* hexagonal diamond Si, As substitutional: HSE06 (+1/0) charge transition level above the VBM 0.94 eV, (+1/0) charge transition level below the CBM 0.03 eV; vs measured: Si (Fd-3m): defect level below the conduction band 0.054 eV (for As, shallow donor)
* HfO2 (Pca21, no. 29), defect pair of Sr replacing Hf and Sc replacing Hf: r2SCAN (remark: the host may rearrange around Sc_Hf–Sr_Hf(+2); the host may rearrange around Sc_Hf–Sr_Hf(+1)) (+2/+1) charge transition level above the VBM -0.22 eV
* monoclinic Ga2O3, defect pair of Zn replacing Ga and Be replacing Ga: r2SCAN (0/−1) charge transition level above the VBM 0.40 eV, (−1/−2) charge transition level above the VBM 1.01 eV
* GaAs, defect pair of an As vacancy and O replacing As: r2SCAN (remark: the host may rearrange around O_As–v_As(0); O_As–v_As(-2) can rearrange into a lower defect; the host may rearrange around O_As–v_As(-2); O_As–v_As can rearrange into a lower defect) (0/−2) charge transition level above the VBM 0.93 eV
* cubic La2O3 (Ia-3, no. 206), interstitial H: r2SCAN with HSE06 band edges (remark: further charges may be stable) (+1/−1) charge transition level above the VBM 2.96 eV, (+1/−1) charge transition level below the CBM 1.96 eV
* hexagonal CdSe, Zr replacing Cd: DD-RSH-CAM (remark: further charges may be stable) (+2/+1) charge transition level above the VBM 1.75 eV, (+2/+1) charge transition level below the CBM 0.36 eV
* Pb4O(BO3)(PO4) (P21/c, no. 14), O vacancy, site multiplicity 4, Wyckoff letter e, coordinates 0.21 0.72 0.16: r2SCAN with HSE06 band edges (remark: further charges may be stable) (+2/0) charge transition level above the VBM 2.23 eV, (+2/0) charge transition level below the CBM 1.69 eV
* La2NBr2F (Ibam, no. 72), O replacing F: DD-RSH-CAM (remark: further charges may be stable) (0/−1) charge transition level above the VBM 1.12 eV, (0/−1) charge transition level below the CBM 3.44 eV